Formula; Symmetry; Theory; Remark; κe at room temperature (Wiedemann–Franz, PBEsol) [W/(m·K)]; Bulk-to-shear modulus ratio; Longitudinal sound velocity [km s⁻¹]; vt [km s⁻¹]; Mean sound velocity vm [km s⁻¹]; Debye temperature θD [K]; κL,min [W/(m·K)]
FePt2 intermetallic; I4/mmm, no. 139; r²SCAN; metallic, and in good metals electrons carry most of the heat; 170; 2.75; 4.50; 2.23; 2.50; 306; 0.84